We ran r2SCAN with HSE06 band edges on a palladium interstitial defect (Pd_i) in B-Ta2O5 in C2/c, no. 15 (at the defect's most favorable μ limit) (remark: further charges may be stable) and found that its formation energy with Fermi level at valence band top (charge +4) is -6.68 eV, its formation energy with Fermi level at valence band top (charge +3) is -4.80 eV, its formation energy with Fermi level at valence band top (charge +2) is -2.65 eV, its formation energy with Fermi level at valence band top (charge +1) is 0.01 eV and its formation energy with Fermi level at valence band top (charge 0) is 2.85 eV.

When an oxygen monovacancy (VO) in ordered Hf0.5Zr0.5O2 in Cmmm, no. 65 (4j position, fractional coordinates 0, 0.19, 0.5, at the defect's most favourable allowed chemical potentials) is calculated with r2SCAN with HSE06 band edges (remark: further charges may be stable), the formation energy with Fermi level at valence band top (charge +2) is -5.71 eV, the formation energy with Fermi level at valence band top (charge +1) is -2.25 eV and the formation energy with Fermi level at valence band top (charge 0) is 1.84 eV.